According to r²SCAN+rVV10, CdIn2Cl6 (space group R3) has a formation energy of -1.3 eV per atom.
According to r²SCAN+rVV10, Cs1 Na2 Sb3 Sn3 (space group P3m1, #156) has a formation energy of -0.4 eV per atom.
According to HSE06 hybrid DFT, Be5 Cd1 Se6 (space group P-4m2, #115) has a formation energy of -0.9 eV per atom.
According to r2SCAN meta-GGA, Sn4Sb (space group R-3m) has a formation energy of 0.1 eV per atom.